Computed values

formula & space group & case & method & remark & result \\
\hline
LiCuP$_{2}$ & #12 & - & DFT-HSE06 & - & mean distance from the Cu site to its 2 nearest neighbours 2.233 Å \\
BaMgCu & P-6m2 & - & SG4 & - & volume 29.4 Å³/atom \\
RhAsSe & #198 & - & DFT-r2SCAN & - & volume 17.7 Å³/atom \\
CoGaAl$_{2}$ & #63 & - & DFT-r2SCAN & - & electron-phonon coupling constant λ 0.287; electrons' mean free path at 300 K 9.550 nm \\
In$_{3}$AlN$_{2}$SbP & #8 & - & PET-OMAD-S (machine-learned potential) & - & volume 20.5 Å³/atom \\
SrMgAg & #129 & - & DFT (LDA) & - & volume 25.9 Å³/atom \\
ordered SnS$_{0.4}$Te$_{0.6}$ & #8 & - & DFT-PBEsol & - & volume 27.8 Å³/atom \\
MgSc$_{2}$Se$_{4}$ & #166 & - & r²SCAN+rVV10 & doubtful: it includes the strain energy of another functional's geometry & formation energy -1.57 eV/atom \\
WIr$_{2}$Ni & #123 & - & RPA@r²SCAN & - & formation energy -0.12 eV/atom \\
ScPdCuGe$_{2}$ & #119 & - & HSE03 & - & volume 16.5 Å³/atom \\
CdBe$_{6}$S$_{7}$ & #160 & - & HISS & - & calculated band gap 3.02 eV \\
ordered Si$_{0.5}$Ge$_{0.5}$Cl$_{2}$ & #31 & +3% biaxial strain in the (100) plane & rVV10 & - & volume 29.6 Å³/atom \\
CuSbSn & #216 & - & PET-OMAD-S (machine-learned potential) & - & longitudinal speed of sound in a polycrystal 3.334 km/s; transverse speed of sound in a polycrystal 1.042 km/s; elastic Debye temperature 125.2 K \\
ordered Ba$_{0.75}$Sr$_{0.25}$O$_{2}$ & #44 & - & DFT-PBEsol & - & volume 19.4 Å³/atom \\
B2 RhAl & #221 & +2% uniaxial strain along [110], other dimensions held & v2-sregTM & - & calculated band gap 0.00 eV \\
Cu$_{2}$CdSiSSe$_{3}$ & #8 & -0.8% uniaxial strain along [100] & PBE0 & - & calculated smallest direct gap 2.382 eV; energy relative to the unstrained cell 0.346 meV/atom; uniaxial stress, positive in tension -0.626 GPa \\
KAlBiH & #156 & - & WC & - & volume 25.9 Å³/atom \\
Zr$_{6}$C$_{2}$B & #162 & - & DFT-r2SCAN & - & formation energy -0.61 eV/atom \\
GeS$_{2}$ & #152 & +1.5% biaxial strain in the (0001) plane & optB88-vdW & - & lowest optical phonon at the zone centre (negative if imaginary) 47.19 cm⁻¹ \\
Cd3Zn2STe4 & Cm & - & B1WC & - & calculated smallest direct gap 1.527 eV \\
PdAgZnIn & #216 & - & DFT-PBEsol & - & elastic constant C44 48.95 GPa; Poisson's ratio (Hill average) 0.422 \\
Ga$_{4}$AlN$_{4}$As & #119 & at 5 GPa & DFT-r2SCAN & - & change in volume -2.951 % \\
AgCuSn & #139 & - & DFT (LDA) & - & lowest optical phonon at the zone centre (negative if imaginary) 65.67 cm⁻¹ \\
WC-type HfS & #187 & - & DFT-PBEsol & - & volume 16.6 Å³/atom \\